{"formula": "amorphous In-Zn oxide (In:Zn = 1:2)", "case": "Zn atom (bonded to 4 O at 1.90 to 1.99 Å) (the higher in coupling of 2 such), defect-free, quenched sample 5", "xc": "LAK on r2SCAN geometries", "remark": "such values missed their lab check; a learned potential made the glass", "quadrupole coupling C_Q of ⁶⁷Zn [MHz]": 14.2}
{"formula": "amorphous Ga-Zn mixed oxide with a molar Ga-to-Zn ratio of 1:1", "case": "Zn atom (neighbours O at 1.90, 2.03, 2.04 and 2.05 Å; nearest metal Zn at 2.79 Å; 3.89 Å from the defect) at interstitial H (charge +1; as a hydroxyl; nearest metals Ga at 2.4 Å, Zn at 2.6 Å, Ga at 3.2 Å, Zn at 3.4 Å and Zn at 3.6 Å)", "xc": "r²SCAN", "remark": "such values missed their lab check; a learned potential made the glass; includes a lasting rearrangement of the glass; the sign means little, as η is near 1", "quadrupole coupling C_Q of ⁶⁷Zn [MHz]": -24.8, "field-gradient asymmetry η": 0.94}